Calculated properties

Compound & System & Functional & Si–P distance to the leaving group [Å] & Absolute value of the imaginary frequency [cm^-1] \\
\hline
fourth transition state in the aqueous cleavage of the Si-P bond of SiH2(OH)-PH2 (a cluster model of phosphorus-doped silicon) by HF with H3O⁺ & 3 further explicit waters, etchant at 1 mol/L, its parts already together, associative path; at this point: Si-P breaks, Si-O breaks and H transfer & B3LYP-D4/C-PCM & 2.568 & 91 \\